Computed values

We ran DFT-PBEsol on TiCrO4 (Pmn21) and found that its heat of formation is -2.48 eV atom⁻¹.
We ran DFT-PBE on substitutional antimony on the tellurium site (SbTe) in SnPb3TeSe3 (Cm) (1-in-4 replacement) and found that its computed occupied-unoccupied gap is 0.000 eV.
Experiment gives undoped MgTe (β, wurtzite, P63mc) a band gap of 3.49 eV (direct). When the neutral tellurium vacancy (VTe) in wurtzite MgTe (periodic cell with 36 atoms) is calculated with DFT-HSE06, the computed widest DOS gap near the Fermi level EF is 1.989 eV and the computed occupied-unoccupied gap is 1.989 eV.
When the (111) facet of L12 Fe3Ni (film 6.0 angstroms in thickness) is calculated with DFT-PBE, the work function is 4.69 eV.